DFT results

Si(111), with one F on each top Si atom, after adsorbing 5.2 F per nm², 1.15 nm² cell
functional: rev-vdW-DF2//r²SCAN+rVV10
remark: a rebuilt layer, which a real surface needn't reach; r2SCAN+rVV10 missed its lab check on level shifts
E_vac(modified) − E_vac(unmodified), each relative to the potential deep in the slab: -0.22 eV

hydroxylated MgO(111) surface (13.1 bridging OH per nm²) after adsorption of 4.4 HCl per nm², A = 0.92 nm² per surface cell
functional: RPBE//r²SCAN+rVV10
remark: a rebuilt layer, which a real surface needn't reach
E_vac(modified) − E_vac(unmodified), each relative to the potential deep in the slab: 3.31 eV

tetragonal SrTiO3(001) with a SrO top layer, originally bare, after O-to-Cl substitution of 0.8 O per nm² at 2 Cl per replaced O, A = 1.21 nm² per surface cell
functional: HSE06//r²SCAN+rVV10
E_vac(modified) − E_vac(unmodified), each relative to the potential deep in the slab: 1.66 eV

β-Si3N4(10-10) with surface densities of 4.5 nm⁻² NH2 and 4.5 nm⁻² NH, following replacement of 0.8 nm⁻² NH2 with Cl, A = 1.32 nm² per surface cell
functional: rev-vdW-DF2//r²SCAN+rVV10
E_vac(modified) − E_vac(unmodified), each relative to the potential deep in the slab: 0.31 eV

clean (111) surface of Cu2O following HBr adsorption to a coverage of 9.7 molecules/nm², A = 1.24 nm² per surface cell
functional: HSE06//r²SCAN+rVV10
remark: a rebuilt layer, which a real surface needn't reach
E_vac(modified) − E_vac(unmodified), each relative to the potential deep in the slab: 0.41 eV

initially bare rutile GeO2(110), after replacing 0.9 O per nm² by 2 F each, 1.07 nm² cell
functional: RPBE//r²SCAN+rVV10
remark: sensitive to the slab's thickness
E_vac(modified) − E_vac(unmodified), each relative to the potential deep in the slab: 0.24 eV

initially bare rutile SnO2(110), after replacing 0.8 O per nm² by S, A = 1.29 nm² per surface cell
functional: HSE06//r²SCAN+rVV10
remark: sensitive to the slab's thickness
E_vac(modified) − E_vac(unmodified), each relative to the potential deep in the slab: 0.01 eV

initially bare GaN(10-10), after adsorbing 9.1 HBr per nm², 0.99 nm² cell
functional: RPBE//r²SCAN+rVV10
remark: a rebuilt layer, which a real surface needn't reach
E_vac(modified) − E_vac(unmodified), each relative to the potential deep in the slab: 1.80 eV